Simulation summary

Crystal  Symmetry  Case  Theory  Ionization potential [eV]
rhombohedral GeSbTe2I (0001) surface  #166  -  DFT-r2SCAN  5.5
trigonal Cr2B9P13 (11-20) surface  #156  NM calculation  DFT-r2SCAN  5.0
corundum-type Co2O3 (01-12) surface  -  NM calculation  r2SCAN+U  6.3
tetragonal Ba2Fe2O5 (barium iron oxide)  #123  (102) facet  DFT-r2SCAN  4.3
orthorhombic CrAsO3 (001) surface  #62  -  r2SCAN+U  5.8
orthorhombic Sr2SnO4 (strontium tin oxide)  #64  (010) facet  DFT-r2SCAN  4.3
Ca2Ta2O7  Fd-3m  (110) surface  r2SCAN+rVV10  5.0
K3SbO4  P2/c  (10-1) surface  r2SCAN+rVV10  4.2